Relaxed structures from a DFT study of these cases:
- a regular Si-Si bond with added 2 F near the interface of SiO2 on Si0.75Ge0.25(001) strained to Si
- a regular Si-Si bond near the interface of SiO2 on Si0.75Ge0.25(001) strained to Si

They can include metastable forms and reference structures, such as a clean host or a free molecule. Learned potentials proposed many of the starting structures, and made any amorphous part.

A periodic cell (F2Ge20H6O69Si113), relaxed in r2SCAN:
210
Lattice="10.8886 0 0 0 10.8886 0 0.5327 0.1803 30.2467" pbc="T T T"
O 2.829 8.232 0.127
O 8.338 2.745 0.252
Si 1.667 7.149 0.589
Si 3.952 9.354 0.599
Si 1.298 1.308 0.707
Si 4.431 4.149 0.679
Si 7.27 1.601 0.776
Si 7.479 7.404 0.756
Si 9.167 9.127 0.753
Si 9.448 3.811 0.851
Si 2.825 5.454 1.837
Si 5.6 8.237 1.912
Si 2.855 0.07 1.952
Si 8.34 5.555 1.972
Si 0.125 8.242 1.971
Si 5.716 2.801 2.075
Si 8.322 10.881 2.089
Si 0.069 2.638 2.17
Si 4.232 6.809 3.239
Si 4.244 1.423 3.31
Si 1.526 4.1 3.299
Si 1.508 9.588 3.335
Si 7.035 4.182 3.407
Si 9.736 6.829 3.361
Si 6.876 9.576 3.379
Si 9.647 1.302 3.512
Si 2.908 8.202 4.638
Si 2.907 2.786 4.677
Ge 0.174 5.434 4.74
Ge 5.566 5.484 4.73
Si 8.328 8.213 4.671
Ge 5.541 0.044 4.764
Si 8.351 2.781 4.773
Ge 0.163 10.85 4.83
Ge 1.567 1.426 6.124
Ge 6.965 1.425 6.149
Si 4.225 4.096 6.117
Ge 1.575 6.851 6.101
Ge 6.994 6.873 6.117
Si 4.2 9.524 6.118
Si 9.709 4.084 6.16
Si 9.641 9.491 6.151
Si 0.18 2.753 7.529
Si 5.58 2.777 7.508
Si 2.913 5.458 7.5
Si 8.354 5.462 7.489
Si 0.145 8.167 7.487
Si 5.598 8.223 7.497
Si 2.894 10.904 7.499
Si 8.329 10.894 7.504
Si 4.235 1.404 8.848
Si 9.685 1.377 8.848
Si 6.988 4.11 8.833
Si 4.264 6.837 8.845
Si 1.514 9.531 8.816
Si 1.571 4.088 8.87
Si 9.706 6.808 8.864
Si 6.967 9.556 8.878
Si 8.344 2.761 10.188
Ge 5.625 5.454 10.239
Si 2.896 8.208 10.168
Si 8.342 8.173 10.201
Ge 11.039 10.87 10.223
Si 2.936 2.758 10.254
Ge 0.194 5.43 10.252
Ge 5.581 10.943 10.251
Ge 1.568 1.361 11.622
Ge 6.968 1.479 11.649
Si 9.699 4.043 11.601
Ge 1.629 6.825 11.629
Si 9.671 9.489 11.595
Si 4.183 9.554 11.583
Si 4.288 4.096 11.664
Ge 7.018 6.828 11.667
Si 11.052 8.136 12.942
Si 5.546 8.236 12.919
Si 8.31 10.88 12.899
Si 11.054 2.704 12.965
Si 8.41 5.39 13.009
Si 2.877 10.854 13.047
Si 5.625 2.835 13.133
Si 3.025 5.482 13.056
Si 9.671 1.29 14.246
Si 6.92 9.568 14.232
Si 1.555 4.093 14.253
Si 9.757 6.781 14.332
Si 1.48 9.43 14.346
Si 4.245 1.354 14.383
Si 7.077 4.183 14.529
Si 4.381 6.91 14.451
Si 8.072 7.949 15.459
Si 3.01 2.897 15.644
Si 10.787 10.607 15.594
Si 8.42 2.633 15.704
Ge 11.147 5.395 15.74
Ge 6.363 6.223 15.749
Si 2.862 8.149 15.768
Ge 5.622 10.9 15.766
F 4.188 3.963 15.921
O 0.765 0.571 16.692
Si 10.135 3.611 16.938
Si 9.149 9.464 16.935
Si 7.284 1.101 17.079
O 2.364 2.521 17.111
Si 1.815 6.531 17.145
Si 4.008 9.719 17.059
Si 0.847 1.986 17.465
O 8.254 10.73 17.503
H 3.08 10.742 17.606
O 2.992 5.558 17.749
Ge 6.166 6.705 18.16
H 9.695 4.039 18.277
O 9.821 8.809 18.271
O 6.793 1.854 18.442
O 5.056 3.838 18.388
O 0.948 7.1 18.401
Si 4.341 5.292 18.621
Si 5.123 8.714 18.81
O 0.577 1.603 19.007
O 9.385 6.338 19.105
Si 10.458 7.567 19.094
Si 6.324 3.204 19.192
O 7.586 4.236 19.337
Si 7.897 5.832 19.558
O 5.925 9.865 19.666
O 4.172 7.985 19.941
F 3.844 5.265 20.136
Si 10.94 1.275 20.489
O 10.856 8.083 20.571
O 9.316 1.165 20.7
O 5.792 2.881 20.669
O 0.633 10.699 20.921
O 7.864 6.178 21.148
O 4.517 0.679 21.234
Si 5.621 10.397 21.178
O 3.168 2.882 21.335
O 0.549 2.514 21.371
Si 4.414 7.761 21.535
Si 4.622 2.254 21.587
Si 10.833 9.367 21.556
O 7.003 11.013 21.717
Si 8.59 0.282 21.868
O 1.558 4.911 21.883
O 9.27 9.701 21.85
O 5.485 6.639 21.987
Si 1.772 3.292 22.061
O 2.953 7.332 22.057
O 5.026 9.174 22.072
Si 6.923 6.078 22.463
Si 2.299 6.04 22.775
O 6.856 4.526 22.921
O 0.706 9.02 22.931
O 5.116 2.503 23.11
O 8.846 0.972 23.304
O 3.525 5.245 23.475
O 1.709 2.784 23.586
O 7.488 6.958 23.704
Si 6.155 3.452 23.909
O 1.285 6.62 23.892
Si 0.555 8.031 24.2
H 2.174 3.26 24.281
O 9.885 7.735 24.412
Si 8.147 1.198 24.738
O 7.222 2.521 24.677
O 5.355 4.297 25.035
Si 3.973 5.117 25.011
Si 8.483 7.206 24.962
O 7.255 10.775 25.136
O 1.181 8.702 25.516
O 4.139 6.592 25.623
O 2.771 4.252 25.667
O 9.347 1.461 25.788
O 8.693 5.8 25.754
O 7.916 8.34 25.979
O 5.418 8.91 26.025
H 2.778 10.604 25.994
Si 6.894 9.584 26.183
O 0.743 2.753 26.491
Si 2.072 9.481 26.618
Si 4.529 7.728 26.708
Si 10.136 2.276 26.93
Si 2.03 3.608 26.947
Si 8.938 5.215 27.243
O 3.166 8.427 27.235
O 9.302 3.632 27.264
O 3.108 2.644 27.662
O 5.228 4.254 27.716
O 6.965 10.264 27.658
O 1.088 10.05 27.771
O 1.65 4.848 27.895
O 10.166 6.058 27.92
O 5.362 6.938 27.868
O 5.408 1.534 27.978
O 7.57 5.432 28.07
O 10.313 1.239 28.168
Si 4.573 2.88 28.299
Si 5.996 5.532 28.386
Si 6.169 0.299 28.72
Si 0.56 5.601 28.809
Si 11.017 10.813 28.819
O 9.93 9.763 29.417
O 1.337 6.826 29.521
O 5.1 10.249 29.501
H 7.753 7.352 29.564
O 7.224 0.976 29.728
O 4.455 3.144 29.894
O 10.907 4.523 29.871
H 2.348 2.43 29.961
O 5.789 5.418 29.995
O 0.963 0.368 30.127

A periodic cell (F2Ge20H6O69Si113), relaxed in r2SCAN:
210
Lattice="10.8886 0 0 0 10.8886 0 0.5327 0.1803 30.2467" pbc="T T T"
O 8.324 2.71 0.244
O 2.814 8.194 0.152
Si 4.405 4.117 0.649
Si 1.659 7.099 0.6
Si 3.934 9.317 0.626
Si 1.28 1.273 0.719
Si 7.449 7.372 0.746
Si 9.138 9.103 0.732
Si 7.245 1.573 0.768
Si 9.448 3.771 0.833
Si 2.805 5.409 1.848
Si 5.575 8.191 1.932
Si 2.822 0.029 1.973
Si 8.317 5.517 1.955
Si 0.086 8.197 1.959
Si 5.676 2.765 2.062
Si 8.28 10.841 2.087
Si 10.923 2.592 2.181
Si 4.205 1.392 3.324
Si 1.486 4.06 3.309
Si 4.196 6.766 3.255
Si 1.459 9.542 3.341
Si 6.995 4.146 3.396
Si 9.69 6.797 3.366
Si 6.839 9.54 3.397
Si 9.597 1.262 3.517
Si 2.854 8.153 4.649
Si 2.851 2.743 4.697
Ge 5.517 5.431 4.741
Si 8.278 8.171 4.698
Si 8.292 2.738 4.775
Ge 0.12 5.393 4.751
Ge 0.105 10.801 4.836
Ge 5.491 10.89 4.783
Ge 1.497 1.38 6.141
Si 4.159 4.055 6.14
Ge 1.517 6.81 6.121
Ge 6.925 6.826 6.137
Si 4.135 9.479 6.134
Ge 6.908 1.391 6.169
Si 9.64 4.04 6.171
Si 9.586 9.456 6.18
Si 5.5 2.725 7.53
Si 10.985 2.701 7.548
Si 2.842 5.415 7.535
Si 8.271 5.404 7.509
Si 10.974 8.123 7.514
Si 5.52 8.169 7.524
Si 2.814 10.848 7.517
Si 8.262 10.857 7.537
Si 4.154 1.339 8.866
Si 9.602 1.344 8.903
Si 1.479 4.038 8.89
Si 6.884 4.064 8.866
Si 4.18 6.797 8.9
Si 9.621 6.762 8.866
Si 1.444 9.485 8.864
Si 6.89 9.507 8.896
Si 8.211 2.71 10.237
Si 8.268 8.123 10.216
Si 2.816 8.166 10.245
Si 2.846 2.695 10.257
Ge 5.542 5.413 10.301
Ge 10.964 5.377 10.262
Ge 10.952 10.815 10.274
Ge 5.484 10.864 10.278
Si 9.53 4.049 11.624
Si 9.562 9.433 11.645
Ge 1.497 1.31 11.655
Ge 6.844 1.385 11.701
Si 4.168 4.032 11.679
Ge 1.48 6.78 11.653
Ge 6.952 6.812 11.716
Si 4.135 9.488 11.682
Si 10.866 2.64 12.885
Si 2.85 5.399 13.038
Si 10.914 8.077 13.017
Si 5.524 8.181 13.05
Si 8.156 10.757 12.976
Si 8.301 5.411 13.124
Si 2.815 10.809 13.115
Si 5.477 2.748 13.155
Si 9.562 1.21 14.198
Si 1.294 4.024 14.17
Si 4.279 6.774 14.418
Si 1.416 9.344 14.372
Si 4.147 1.306 14.509
Si 6.92 4.104 14.508
Si 9.646 6.791 14.536
Si 6.841 9.503 14.487
Si 8.339 2.603 15.607
Si 2.675 2.805 15.573
F 3.661 4.131 15.56
Si 10.895 10.745 15.572
Si 2.848 8.055 15.742
Ge 11.121 5.376 15.822
Si 8.295 8.236 15.857
Ge 5.817 5.688 15.984
Ge 5.565 10.94 15.976
O 1.051 0.954 16.23
Si 9.962 3.627 16.902
O 2.14 2.862 17.149
Si 3.984 9.546 17.116
Si 9.434 9.81 17.128
Si 7.317 1.247 17.194
Si 1.943 6.43 17.192
Si 0.724 2.082 17.373
F 4.503 3.026 17.474
Si 4.529 4.641 17.607
Ge 7.055 7.147 17.603
O 8.382 10.966 17.698
O 3.117 5.45 17.838
H 3.014 10.417 17.843
H 9.47 4.023 18.225
O 6.938 2.271 18.417
O 1.204 7.194 18.43
O 10.101 9.014 18.408
Si 5.404 8.562 18.648
O 0.423 1.277 18.744
O 5.463 4.63 18.95
Si 10.779 7.748 19.182
O 9.746 6.503 19.317
Si 6.613 3.548 19.372
O 5.935 9.903 19.466
O 7.939 4.467 19.566
Si 8.192 6.083 19.555
O 4.782 7.573 19.804
Si 11.043 1.329 20.34
O 11.243 8.268 20.64
O 9.456 1.28 20.729
O 0.823 2.702 20.827
O 6.101 2.932 20.754
Si 5.721 10.429 20.991
O 0.833 10.891 20.994
O 7.862 6.519 21.1
O 4.691 0.774 21.157
O 3.43 3.06 21.17
Si 4.637 7.697 21.415
Si 4.825 2.344 21.538
O 7.153 10.942 21.503
O 1.721 5.036 21.592
Si 11.067 9.542 21.617
Si 1.944 3.421 21.732
Si 8.695 0.328 21.818
O 3.105 7.364 21.8
O 5.1 9.194 21.843
O 9.477 9.799 21.827
O 5.552 6.64 22.21
Si 7.07 6.178 22.481
Si 2.387 6.138 22.571
O 7.073 4.604 22.906
O 0.859 9.237 23.043
O 5.216 2.609 23.089
O 1.693 2.851 23.221
O 8.774 1.014 23.273
O 3.505 5.301 23.389
O 1.331 6.725 23.636
O 7.665 7.046 23.708
Si 6.263 3.571 23.877
H 2.135 3.243 23.982
Si 0.689 8.104 24.183
O 10.031 7.814 24.466
Si 8.122 1.236 24.728
O 7.256 2.605 24.707
O 5.415 4.464 24.931
Si 3.962 5.162 24.921
Si 8.618 7.284 24.99
O 7.214 10.827 25.136
O 1.388 8.6 25.536
O 2.813 4.204 25.558
O 4.033 6.615 25.606
O 9.348 1.44 25.76
O 8.78 5.867 25.775
O 8.024 8.428 25.979
O 5.486 8.84 25.951
H 2.804 10.635 26.059
Si 6.915 9.597 26.163
O 0.77 2.711 26.359
Si 4.566 7.706 26.678
Si 2.154 9.468 26.665
Si 2.038 3.589 26.837
Si 10.177 2.258 26.871
O 9.377 3.634 27.213
Si 8.974 5.209 27.241
O 3.289 8.479 27.308
O 3.085 2.636 27.611
O 5.244 4.188 27.667
O 6.926 10.239 27.654
O 1.602 4.819 27.779
O 5.41 6.871 27.792
O 1.091 9.981 27.775
O 5.35 1.477 27.973
O 7.584 5.351 28.044
O 10.156 6.052 27.987
O 10.376 1.227 28.114
Si 4.544 2.845 28.267
Si 6.008 5.465 28.342
Si 6.137 0.268 28.725
Si 0.578 5.541 28.797
Si 11.026 10.788 28.8
O 9.908 9.771 29.403
O 1.39 6.742 29.51
O 5.095 10.215 29.536
H 7.698 7.319 29.558
O 7.202 0.969 29.706
O 4.412 3.128 29.857
O 10.946 4.447 29.859
H 2.338 2.41 29.991
O 5.768 5.372 29.95
O 0.966 0.338 30.112

A periodic cell (F2Ge20H6O69Si113), relaxed in r2SCAN:
210
Lattice="10.8886 0 0 0 10.8886 0 0.5327 0.1803 30.2467" pbc="T T T"
O 2.816 8.192 0.148
O 8.325 2.705 0.247
Si 4.4 4.124 0.645
Si 1.655 7.101 0.595
Si 3.938 9.315 0.618
Si 1.281 1.272 0.716
Si 9.138 9.103 0.743
Si 7.245 1.564 0.762
Si 9.441 3.776 0.83
Si 7.453 7.372 0.759
Si 2.807 5.415 1.851
Si 5.578 8.195 1.937
Si 2.827 0.027 1.968
Si 8.318 5.515 1.967
Si 0.092 8.198 1.964
Si 5.678 2.765 2.054
Si 8.284 10.845 2.094
Si 0.044 2.605 2.174
Si 4.214 1.389 3.322
Si 1.498 4.061 3.317
Si 4.203 6.768 3.262
Si 1.471 9.541 3.344
Si 6.998 4.139 3.401
Si 9.7 6.794 3.372
Si 6.849 9.539 3.405
Si 9.612 1.268 3.516
Si 2.868 2.74 4.703
Ge 5.528 5.43 4.748
Si 2.867 8.155 4.659
Si 8.292 8.17 4.704
Si 8.307 2.739 4.783
Ge 0.134 5.394 4.76
Ge 0.12 10.806 4.839
Ge 5.503 10.893 4.788
Ge 1.532 6.808 6.132
Ge 6.944 6.823 6.146
Si 4.154 9.48 6.145
Ge 1.518 1.376 6.151
Ge 6.927 1.386 6.177
Si 4.18 4.049 6.151
Si 9.659 4.04 6.183
Si 9.606 9.454 6.185
Si 5.532 2.726 7.546
Si 2.858 5.408 7.541
Si 8.296 5.408 7.525
Si 10.993 8.124 7.529
Si 5.541 8.169 7.534
Si 2.839 10.849 7.534
Si 8.286 10.853 7.544
Si 11.011 2.701 7.56
Si 4.18 1.346 8.883
Si 9.632 1.337 8.908
Si 1.503 4.036 8.912
Si 6.926 4.059 8.889
Si 4.202 6.785 8.899
Si 9.645 6.764 8.892
Si 1.472 9.479 8.88
Si 6.917 9.505 8.908
Si 8.288 8.125 10.242
Si 2.879 2.703 10.288
Si 8.271 2.71 10.261
Ge 5.563 5.406 10.304
Ge 10.988 5.373 10.292
Si 2.84 8.142 10.252
Ge 10.985 10.817 10.286
Ge 5.521 10.874 10.286
Ge 1.525 1.312 11.675
Ge 6.888 1.4 11.709
Si 4.215 4.035 11.716
Si 9.592 4.027 11.683
Ge 1.517 6.759 11.688
Ge 6.968 6.789 11.727
Si 9.598 9.439 11.659
Si 4.173 9.471 11.659
Si 10.963 2.657 12.981
Si 10.935 8.064 13.027
Si 5.542 8.172 13.045
Si 8.213 10.792 12.983
Si 2.903 5.395 13.096
Si 8.296 5.371 13.142
Si 2.851 10.779 13.082
Si 5.544 2.759 13.189
Si 9.585 1.251 14.257
Si 1.43 4.01 14.312
Si 1.438 9.357 14.353
Si 6.891 9.498 14.437
Si 4.204 1.258 14.453
Si 9.642 6.749 14.505
Si 4.275 6.821 14.458
Si 6.94 4.129 14.625
Si 10.947 10.758 15.566
Si 8.394 2.625 15.742
Si 2.856 2.732 15.667
F 4.035 3.856 15.781
Ge 11.093 5.375 15.826
Si 2.828 8.101 15.776
Si 8.328 8.226 15.791
Ge 5.625 10.915 15.917
Ge 5.801 5.82 16.034
O 1.109 0.958 16.225
Si 10.097 3.6 17.021
Si 3.972 9.654 17.083
Si 9.519 9.722 17.067
Si 7.384 1.109 17.206
Si 1.839 6.469 17.172
O 2.407 2.665 17.27
Si 0.892 2.047 17.424
Ge 7 7.339 17.574
O 8.446 10.828 17.638
O 2.945 5.385 17.713
H 3.016 10.596 17.727
Si 4.52 4.974 17.79
O 5.121 3.482 18.105
H 9.688 3.953 18.391
O 10.098 8.922 18.372
O 1.142 7.115 18.493
O 7.061 1.886 18.603
Si 5.36 8.753 18.665
O 0.485 1.237 18.764
O 7.537 4.488 19.028
Si 6.422 3.291 19.082
F 4.96 5.615 19.204
O 9.61 6.396 19.195
Si 10.67 7.634 19.181
Si 8.016 6.027 19.357
O 6.015 10.017 19.498
O 4.585 7.911 19.826
Si 11.026 1.297 20.348
O 5.921 3.162 20.598
O 9.435 1.282 20.716
O 11.054 8.159 20.664
O 0.764 2.686 20.858
O 4.648 0.888 21.025
O 7.766 6.288 20.951
Si 5.701 10.553 21.002
O 0.754 10.814 20.975
O 3.327 3.13 21.167
Si 4.75 2.447 21.447
Si 4.576 7.863 21.44
O 7.088 0.224 21.587
O 1.654 5.093 21.617
Si 10.943 9.481 21.593
Si 8.663 0.366 21.826
Si 1.854 3.469 21.752
O 9.358 9.791 21.791
O 3.071 7.443 21.86
O 5.064 9.351 21.897
O 5.553 6.785 22.135
Si 7.019 6.165 22.385
Si 2.37 6.178 22.588
O 6.963 4.621 22.883
O 5.192 2.615 22.995
O 0.75 9.202 23.014
O 1.608 2.914 23.246
O 8.838 1.01 23.293
O 3.512 5.327 23.364
O 7.73 7.016 23.572
O 1.341 6.736 23.696
Si 6.205 3.553 23.842
H 2.034 3.325 24.006
Si 0.66 8.111 24.198
O 10.022 7.784 24.529
O 7.222 2.588 24.643
Si 8.111 1.236 24.714
O 5.349 4.393 24.933
Si 3.931 5.157 24.906
Si 8.575 7.251 24.933
O 7.195 10.826 25.106
O 2.745 4.234 25.534
O 1.376 8.688 25.508
O 4.039 6.604 25.6
O 8.701 5.843 25.744
O 9.301 1.455 25.785
O 7.933 8.392 25.897
O 5.423 8.869 25.951
Si 6.873 9.596 26.128
H 2.837 10.66 26.124
O 0.745 2.716 26.381
Si 4.537 7.707 26.676
Si 2.146 9.491 26.677
Si 2.021 3.598 26.833
Si 10.147 2.266 26.887
O 9.35 3.644 27.22
Si 8.952 5.221 27.22
O 3.242 8.45 27.307
O 3.1 2.654 27.574
O 6.918 10.238 27.623
O 5.261 4.198 27.666
O 1.607 4.819 27.797
O 5.397 6.885 27.79
O 1.077 9.994 27.786
O 10.162 6.064 27.927
O 5.353 1.483 27.979
O 10.351 1.233 28.128
O 7.585 5.386 28.059
Si 4.548 2.856 28.256
Si 6.006 5.484 28.344
Si 6.143 0.262 28.711
Si 0.562 5.557 28.78
Si 11.006 10.794 28.811
O 9.896 9.768 29.411
O 1.37 6.752 29.509
O 5.102 10.205 29.524
H 7.707 7.321 29.57
O 7.212 0.952 29.698
O 4.399 3.145 29.845
O 10.905 4.472 29.84
H 2.34 2.388 29.966
O 5.759 5.387 29.951
O 0.941 0.341 30.128

A periodic cell (F2Ge20H6O69Si113), relaxed in r2SCAN:
210
Lattice="10.8886 0 0 0 10.8886 0 0.5327 0.1803 30.2467" pbc="T T T"
O 8.325 2.71 0.244
O 2.814 8.194 0.152
Si 4.404 4.118 0.65
Si 1.659 7.099 0.6
Si 3.934 9.318 0.626
Si 1.28 1.273 0.719
Si 7.449 7.372 0.745
Si 9.137 9.103 0.731
Si 7.245 1.574 0.767
Si 9.448 3.771 0.833
Si 2.805 5.41 1.849
Si 5.575 8.192 1.932
Si 2.821 0.029 1.973
Si 8.317 5.517 1.954
Si 0.086 8.198 1.958
Si 5.676 2.766 2.062
Si 8.279 10.842 2.086
Si 10.923 2.593 2.181
Si 4.205 1.393 3.324
Si 1.486 4.061 3.309
Si 4.196 6.766 3.256
Si 1.458 9.542 3.34
Si 6.994 4.147 3.395
Si 9.689 6.797 3.366
Si 6.839 9.54 3.397
Si 9.597 1.262 3.517
Si 2.854 8.153 4.649
Si 2.851 2.743 4.697
Ge 5.516 5.431 4.74
Si 8.278 8.171 4.697
Si 8.292 2.738 4.775
Ge 0.12 5.393 4.751
Ge 0.104 10.802 4.836
Ge 5.49 10.891 4.783
Ge 1.496 1.38 6.141
Si 4.158 4.056 6.14
Ge 1.517 6.81 6.121
Ge 6.924 6.826 6.136
Si 4.134 9.479 6.134
Ge 6.907 1.391 6.169
Si 9.639 4.041 6.17
Si 9.586 9.457 6.18
Si 5.5 2.725 7.529
Si 10.984 2.702 7.548
Si 2.841 5.415 7.534
Si 8.27 5.404 7.508
Si 10.974 8.123 7.514
Si 5.519 8.17 7.524
Si 2.813 10.848 7.517
Si 8.262 10.858 7.537
Si 4.154 1.339 8.865
Si 9.602 1.344 8.902
Si 1.479 4.038 8.889
Si 6.884 4.064 8.866
Si 4.18 6.797 8.899
Si 9.621 6.762 8.866
Si 1.444 9.485 8.864
Si 6.89 9.507 8.896
Si 8.21 2.71 10.237
Si 8.267 8.123 10.215
Si 2.815 8.166 10.245
Si 2.846 2.695 10.257
Ge 5.541 5.413 10.3
Ge 10.963 5.377 10.261
Ge 10.951 10.815 10.274
Ge 5.484 10.864 10.277
Si 9.53 4.049 11.623
Si 9.561 9.433 11.645
Ge 1.497 1.31 11.655
Ge 6.844 1.385 11.701
Si 4.167 4.032 11.678
Ge 1.48 6.78 11.653
Ge 6.952 6.812 11.715
Si 4.135 9.488 11.682
Si 10.866 2.64 12.884
Si 2.849 5.399 13.037
Si 10.913 8.077 13.017
Si 5.524 8.181 13.05
Si 8.155 10.757 12.975
Si 8.301 5.411 13.124
Si 2.814 10.808 13.115
Si 5.477 2.748 13.155
Si 9.562 1.21 14.198
Si 1.294 4.024 14.17
Si 4.279 6.774 14.418
Si 1.415 9.343 14.372
Si 4.147 1.305 14.509
Si 6.92 4.104 14.507
Si 9.646 6.79 14.535
Si 6.842 9.502 14.487
Si 8.339 2.603 15.606
Si 2.675 2.804 15.573
F 3.662 4.13 15.56
Si 10.895 10.744 15.572
Si 2.848 8.055 15.742
Ge 11.121 5.375 15.821
Si 8.294 8.235 15.857
Ge 5.817 5.688 15.984
Ge 5.565 10.939 15.976
O 1.05 0.953 16.231
Si 9.962 3.626 16.902
O 2.141 2.861 17.149
Si 3.984 9.546 17.116
Si 9.434 9.809 17.128
Si 7.317 1.246 17.193
Si 1.943 6.429 17.192
Si 0.725 2.082 17.374
F 4.503 3.026 17.475
Si 4.529 4.641 17.607
Ge 7.054 7.147 17.602
O 8.383 10.966 17.698
O 3.117 5.449 17.838
H 3.014 10.417 17.842
H 9.47 4.023 18.225
O 6.937 2.27 18.417
O 1.204 7.193 18.43
O 10.101 9.013 18.408
Si 5.403 8.562 18.648
O 0.425 1.279 18.746
O 5.463 4.63 18.95
Si 10.779 7.746 19.182
O 9.746 6.501 19.315
Si 6.613 3.547 19.372
O 5.934 9.903 19.466
O 7.939 4.466 19.565
Si 8.192 6.083 19.554
O 4.78 7.573 19.804
Si 11.043 1.327 20.341
O 11.241 8.264 20.641
O 9.456 1.277 20.729
O 0.822 2.698 20.833
O 6.102 2.932 20.754
Si 5.72 10.428 20.991
O 0.833 10.888 20.993
O 7.862 6.518 21.099
O 4.691 0.774 21.158
O 3.431 3.06 21.168
Si 4.636 7.696 21.415
Si 4.825 2.344 21.538
O 7.152 10.94 21.504
O 1.719 5.033 21.597
Si 11.067 9.539 21.617
Si 1.945 3.418 21.735
Si 8.695 0.326 21.818
O 3.104 7.361 21.8
O 5.098 9.194 21.843
O 9.477 9.797 21.829
O 5.553 6.64 22.21
Si 7.071 6.179 22.48
Si 2.388 6.136 22.574
O 7.074 4.605 22.906
O 0.859 9.234 23.043
O 5.215 2.61 23.089
O 1.701 2.847 23.224
O 8.774 1.014 23.272
O 3.507 5.3 23.39
O 1.334 6.724 23.64
O 7.667 7.047 23.707
Si 6.264 3.571 23.876
H 2.144 3.238 23.984
Si 0.69 8.102 24.185
O 10.033 7.81 24.468
Si 8.123 1.236 24.727
O 7.256 2.605 24.707
O 5.418 4.465 24.933
Si 3.964 5.162 24.922
Si 8.618 7.284 24.991
O 7.214 10.827 25.135
O 1.388 8.602 25.537
O 2.815 4.203 25.559
O 4.034 6.615 25.607
O 9.349 1.439 25.759
O 8.776 5.867 25.775
O 5.486 8.84 25.95
O 8.024 8.429 25.978
H 2.804 10.637 26.06
Si 6.914 9.597 26.162
O 0.77 2.712 26.358
Si 4.567 7.707 26.678
Si 2.155 9.469 26.666
Si 2.038 3.589 26.837
Si 10.177 2.258 26.87
O 9.377 3.633 27.213
Si 8.973 5.208 27.241
O 3.289 8.479 27.308
O 3.084 2.636 27.612
O 5.242 4.189 27.667
O 6.925 10.24 27.653
O 1.601 4.82 27.778
O 5.412 6.871 27.792
O 1.093 9.982 27.776
O 5.349 1.477 27.974
O 7.583 5.349 28.045
O 10.155 6.052 27.987
O 10.376 1.227 28.113
Si 4.543 2.845 28.268
Si 6.008 5.465 28.342
Si 6.137 0.268 28.724
Si 0.578 5.542 28.796
Si 11.025 10.788 28.8
O 9.907 9.771 29.402
O 1.39 6.742 29.509
O 5.095 10.215 29.535
H 7.696 7.32 29.557
O 7.202 0.97 29.705
O 4.411 3.129 29.857
O 10.947 4.447 29.859
H 2.337 2.408 29.989
O 5.767 5.373 29.95
O 0.964 0.338 30.113
